| formula | space group | system | functional | remark | A(¹³C) principal value (smallest in magnitude) [MHz] | intermediate-magnitude principal value of the ¹³C hyperfine tensor [MHz] | ¹³C hyperfine tensor eigenvalue with the largest absolute value [MHz] | part of the ¹³C hyperfine constant a_iso due to core-electron spin polarization [MHz] |
|---|---|---|---|---|---|---|---|---|
| C | Fd-3m | Co on C's site, charge 0, spin 1/2, about C2v symmetry, nucleus: C with 3 C at 1.48 to 1.52 Å and 1 Co at 1.73 Å, 1.73 Å from the atom with the most spin, mean of 2 alike | HSE06 | - | 4.09 | 4.30 | 59.9 | -20.8 |
| 4H-SiC | P63mc | S on C's site next to interstitial N, 4H polytype, charge 0, spin 1/2, on the hexagonal site of C, about C1 symmetry, nucleus: C with 4 Si at 1.84 to 1.88 Å, 1.84 Å from the atom with the most spin | HSE06 | this charge is never the stable one | 38.7 | 38.9 | 45.3 | -0.50 |